Simulation summary

Compound & System & Functional & Remark & Result \\
\hline
bare Ru(0001) surface & bis(ethylcyclopentadienyl)ruthenium adsorbed on a full inhibitor layer of (tert-butyl)(dimethylamino)dimethylsilane (bound by SiMe2(tBu)(NMe2) → SiC8H20N* + ½ H2; 1.9 per nm²), 1.57 nm² surface unit cell & transition-state theory on rev-vdW-DF2//r2SCAN+rVV10 & not checked against measurements; with estimated vibrations & Arrhenius activation energy of molecular desorption (250 °C) 0.64 eV; log10 of the rate constant of molecular desorption in s⁻¹ (150 °C) 10.6; log10 of the rate constant of molecular desorption in s⁻¹ (250 °C) 12.1; log10 of the rate constant of molecular desorption in s⁻¹ (350 °C) 13.1 \\
bare Cu(111) & dicobalt hexacarbonyl tert-butylacetylene adsorbed on a full inhibitor layer of aniline (bound by aniline → C6H6N* + ½ H2; 5.4 per nm²), less one molecule per cell,, 1.48 nm² cell & transition-state theory on rev-vdW-DF2//r2SCAN+rVV10 & not checked against measurements; with estimated vibrations & Arrhenius activation energy of molecular desorption (250 °C) 0.62 eV; log10 of the rate constant of molecular desorption in s⁻¹ (150 °C) 11.5; log10 of the rate constant of molecular desorption in s⁻¹ (250 °C) 12.9 \\
bare W(110) surface & MoCl5 adsorbed on a full inhibitor layer of 1,2-ethanedithiol (bound by ethanedithiol → C2H5S2* + ½ H2; 3.4 per nm²), less one molecule per cell,, 1.48 nm² surface unit cell & transition-state theory on optB88-vdW//r2SCAN+rVV10 & not checked against measurements; the inhibitors move aside, over an unknown barrier; with estimated vibrations & Arrhenius activation energy of molecular desorption (400 °C) 5.11 eV; log10 of the rate constant of molecular desorption in s⁻¹ (250 °C) -30.5; log10 of the rate constant of molecular desorption in s⁻¹ (400 °C) -19.6; log10 of the rate constant of molecular desorption in s⁻¹ (550 °C) -12.6 \\
bare Mo(110) surface & MoF6 adsorbed on a full inhibitor layer of pyridine (bound by pyridine → C5H4N* + ½ H2; 4.6 per nm²), 1.54 nm² surface unit cell & transition-state theory on rev-vdW-DF2//r2SCAN+rVV10 & not checked against measurements; each molecule is taken to wait as the bound ion; the adsorbed precursor is ionized, so this holds only at about one per cell; with estimated vibrations & Arrhenius activation energy of molecular desorption (400 °C) 1.84 eV; log10 of the rate constant of molecular desorption in s⁻¹ (250 °C) -2.4; log10 of the rate constant of molecular desorption in s⁻¹ (400 °C) 1.5; log10 of the rate constant of molecular desorption in s⁻¹ (550 °C) 4.0 \\
TiN(100) (clean surface) & Mo(CO)6 adsorbed on a full inhibitor layer of ethanol (bound by EtOH → C2H5O* + ½ H2; 6.7 per nm²), less one molecule per cell,, 1.78 nm² surface unit cell & transition-state theory on optB88-vdW//r2SCAN+rVV10 & not checked against measurements; with estimated vibrations & Arrhenius activation energy of molecular desorption (250 °C) 0.59 eV; log10 of the rate constant of molecular desorption in s⁻¹ (150 °C) 9.3; log10 of the rate constant of molecular desorption in s⁻¹ (250 °C) 10.7; log10 of the rate constant of molecular desorption in s⁻¹ (350 °C) 11.6 \\
amorphous SiO$_{2}$ with 4.1×10¹⁴ OH/cm² & (cyclopentadienyl)tris(dimethylamido)hafnium adsorbed on a full inhibitor layer of (dimethylamino)dimethyl(octyl)silane (bound by SiMe2(nOct)(NMe2) + H* → SiC10H23* + C2H7N; 2.8 per nm²), less one molecule per cell,, 1.45 nm² surface unit cell & transition-state theory on rev-vdW-DF2//r2SCAN+rVV10 & not checked against measurements; a better pose may have been missed; one patch of a glass that a learned potential made; the reference layer relaxed to a lower form; the slab has a lower form; with estimated vibrations & Arrhenius activation energy of molecular desorption (250 °C) 0.66 eV; log10 of the rate constant of molecular desorption in s⁻¹ (150 °C) 11.2; log10 of the rate constant of molecular desorption in s⁻¹ (250 °C) 12.7 \\
amorphous InGaZnO$_{4}$ with 6.9×10¹⁴ OH/cm² & tetrakis(ethylmethylamido)hafnium adsorbed, 2.33 nm² surface unit cell & transition-state theory on optB88-vdW//r2SCAN+rVV10 & not checked against measurements; includes a rearrangement of the surface; one patch of a glass that a learned potential made; the adsorbed molecule has a nearly broken bond; the slab has a lower form & Arrhenius activation energy of molecular desorption (250 °C) 2.60 eV; log10 of the rate constant of molecular desorption in s⁻¹ (150 °C) -8.6; log10 of the rate constant of molecular desorption in s⁻¹ (250 °C) -2.7; log10 of the rate constant of molecular desorption in s⁻¹ (350 °C) 1.3; log10 of the rate constant of molecular desorption in s⁻¹ (450 °C) 4.2 \\
β-Si3N4(0001) with 6.0 OH and 6.0 NH per nm², carrying the product of O-H* + Ru(EtCp)(dmpd) → O-Ru(EtCp)* + Hdmpd & H2 adsorbed, 1.50 nm² surface unit cell & transition-state theory on rev-vdW-DF2//r2SCAN+rVV10 & not checked against measurements; includes a rearrangement of the surface; the reference surface relaxed to a lower form; the slab has a lower form & Arrhenius activation energy of molecular desorption (250 °C) 0.44 eV; log10 of the rate constant of molecular desorption in s⁻¹ (150 °C) 10.0; log10 of the rate constant of molecular desorption in s⁻¹ (250 °C) 11.0; log10 of the rate constant of molecular desorption in s⁻¹ (350 °C) 11.7; log10 of the rate constant of molecular desorption in s⁻¹ (450 °C) 12.2 \\